DFT results

Ni2FeS4 in Fd-3m / r2SCAN / interband contribution to ε_2 at 3 eV 8.1 / interband contribution to ε_2 at 5 eV 2.9
Nb₆MoRh in Pm-3, #200 / r2SCAN / interband contribution to ε_2 at 0.5 eV 110 / interband contribution to ε_2 at 0.75 eV 88 / interband contribution to ε_2 at 1 eV 70 / interband contribution to ε_2 at 1.25 eV 59 / interband contribution to ε_2 at 1.5 eV 42 / interband contribution to ε_2 at 2 eV 36
Sc₄PdGe₃ in Pmm2, #25 / r2SCAN / interband contribution to ε_2 at 0.5 eV 52 / interband contribution to ε_2 at 0.75 eV 47 / interband contribution to ε_2 at 1 eV 29 / interband contribution to ε_2 at 1.25 eV 21 / interband contribution to ε_2 at 1.5 eV 21 / interband contribution to ε_2 at 2 eV 15
Mg₁₄GaSn in P4/mmm, #123 / r2SCAN / interband contribution to ε_2 at 3 eV 4.7 / interband contribution to ε_2 at 5 eV 0.93
TiNbPtAl in Pmmm / r2SCAN / interband contribution to ε_2 at 3 eV 12 / interband contribution to ε_2 at 5 eV 7.6
Nd₂AuP₃ in Pnma, #62 / r2SCAN / interband contribution to ε_2 at 0.5 eV 12 / interband contribution to ε_2 at 0.75 eV 14 / interband contribution to ε_2 at 1 eV 14 / interband contribution to ε_2 at 1.25 eV 13 / interband contribution to ε_2 at 1.5 eV 15 / interband contribution to ε_2 at 2 eV 15
V5CrRu2 in I4/mmm / r2SCAN / interband contribution to ε_2 at 0.5 eV 76 / interband contribution to ε_2 at 0.75 eV 52 / interband contribution to ε_2 at 1 eV 40 / interband contribution to ε_2 at 1.25 eV 49 / interband contribution to ε_2 at 1.5 eV 43 / interband contribution to ε_2 at 2 eV 32
Hf₄Ni₁₅Sn in P4/mmm, #123 / r2SCAN / interband contribution to ε_2 at 3 eV 21 / interband contribution to ε_2 at 5 eV 8.5
Zr₃Ni₂PtZn₃ in P-62m, #189 / r2SCAN / interband contribution to ε_2 at 3 eV 15 / interband contribution to ε_2 at 5 eV 7.3
La₄ZnSe₃ in I4/mmm, #139 / r2SCAN+rVV10 / interband contribution to ε_2 at 3 eV 3.9 / interband contribution to ε_2 at 5 eV 6.5
LaSc₅Ir₄ in P4/mmm, #123 / r2SCAN / interband contribution to ε_2 at 3 eV 7.9 / interband contribution to ε_2 at 5 eV 16
Pd₄AuBi in C2/m, #12 / r2SCAN / interband contribution to ε_2 at 3 eV 12 / interband contribution to ε_2 at 5 eV 6.8
V4Mo2Cr3 in P-3m1 / r2SCAN / interband contribution to ε_2 at 3 eV 27 / interband contribution to ε_2 at 5 eV 12
Zr5Co2Rh in I4/mcm / r2SCAN / interband contribution to ε_2 at 3 eV 17 / interband contribution to ε_2 at 5 eV 9.0
IrZn₁₅ in P-6m2, #187 / r2SCAN / interband contribution to ε_2 at 3 eV 21 / interband contribution to ε_2 at 5 eV 4.3
CaPdAu₂Ga₄ in R-3m, #166 / r2SCAN / interband contribution to ε_2 at 0.5 eV 47 / interband contribution to ε_2 at 0.75 eV 16 / interband contribution to ε_2 at 1 eV 27 / interband contribution to ε_2 at 1.25 eV 29 / interband contribution to ε_2 at 1.5 eV 25 / interband contribution to ε_2 at 2 eV 26
ScNi₂Zn₃ in P6/mmm, #191 / r2SCAN / interband contribution to ε_2 at 0.5 eV 39 / interband contribution to ε_2 at 0.75 eV 27 / interband contribution to ε_2 at 1 eV 25 / interband contribution to ε_2 at 1.25 eV 15 / interband contribution to ε_2 at 1.5 eV 14 / interband contribution to ε_2 at 2 eV 12
Mn₆C₂N in P-31m, #162 / r2SCAN / interband contribution to ε_2 at 0.5 eV 53 / interband contribution to ε_2 at 0.75 eV 28 / interband contribution to ε_2 at 1 eV 25 / interband contribution to ε_2 at 1.25 eV 30 / interband contribution to ε_2 at 1.5 eV 24 / interband contribution to ε_2 at 2 eV 21
HfTiZn₂ in Fm-3m, #225 / r2SCAN / interband contribution to ε_2 at 0.5 eV 51 / interband contribution to ε_2 at 0.75 eV 36 / interband contribution to ε_2 at 1 eV 32 / interband contribution to ε_2 at 1.25 eV 28 / interband contribution to ε_2 at 1.5 eV 28 / interband contribution to ε_2 at 2 eV 22
Cu₄BiP₁₀ in R3m, #160 / r2SCAN / interband contribution to ε_2 at 0.5 eV 11 / interband contribution to ε_2 at 0.75 eV 10 / interband contribution to ε_2 at 1 eV 8.7 / interband contribution to ε_2 at 1.25 eV 10 / interband contribution to ε_2 at 1.5 eV 9.7 / interband contribution to ε_2 at 2 eV 11
ScHf₄N₄ in I4/m, #87 / r2SCAN / interband contribution to ε_2 at 0.5 eV 66 / interband contribution to ε_2 at 0.75 eV 45 / interband contribution to ε_2 at 1 eV 35 / interband contribution to ε_2 at 1.25 eV 29 / interband contribution to ε_2 at 1.5 eV 22 / interband contribution to ε_2 at 2 eV 21
Sc₂Zn₆Ge₃ in P-62m, #189 / r2SCAN / interband contribution to ε_2 at 0.5 eV 4.5 / interband contribution to ε_2 at 0.75 eV 24 / interband contribution to ε_2 at 1 eV 28 / interband contribution to ε_2 at 1.25 eV 27 / interband contribution to ε_2 at 1.5 eV 31 / interband contribution to ε_2 at 2 eV 41
Hf₂CoAl₈ in P4/mmm, #123 / r2SCAN / interband contribution to ε_2 at 0.5 eV 61 / interband contribution to ε_2 at 0.75 eV 38 / interband contribution to ε_2 at 1 eV 29 / interband contribution to ε_2 at 1.25 eV 29 / interband contribution to ε_2 at 1.5 eV 22 / interband contribution to ε_2 at 2 eV 18
Sc₂MgAu₃ in P-3m1, #164 / r2SCAN / interband contribution to ε_2 at 3 eV 8.1 / interband contribution to ε_2 at 5 eV 7.7